Computed values

trigonal Rb3Li2PuF9 [P-3m1]
functional: r²SCAN+U
net magnetization: 0.3 Bohr magnetons per atom

monoclinic LiMn3(PO4)3 [C2/c]
functional: r²SCAN+U
net magnetization: 0.7 Bohr magnetons per atom